Calculated properties

| compound | case | functional | remark | C_Q(¹⁷O) [MHz] | η_Q |
|---|---|---|---|---|---|
| a-InGaZnO4 (low density, 5.24 g/cc) | O atom (bonded to 2 In and 1 Zn at 1.97 to 2.14 Å), sample 3, generated by quenching, no defect introduced | r2SCAN | such values missed their lab check; a learned potential made the glass | -3.58 | 0.48 |